DFT results

CoSi (P213), free-standing 0.76 nm thick (111) film, 12 atomic layers, unlike faces with the top one Co-terminated and cut 0.71 Å above the next Si layer, with 3 O atoms/nm² adsorbed in an ordered layer on the top face
functional: DFT (r2SCAN)
remark: not checked against measurements; magnetic here, unlike the bulk, perhaps spuriously
adsorption energy per O atom (against ½ O2, negative if bound, without zero-point energy): -3.51 eV